Simulation summary

At the PBEsol level, AlW3C2 (P63/mmc, No. 194) (ε_[0001] = -2.4%, uniaxial) shows a strain averaged over the two transverse directions of 0.744 %. According to PBEsol, zinc oxide (ε_[11-20] = -1.5%, uniaxial) has a strain averaged over the two transverse directions of 0.544 %.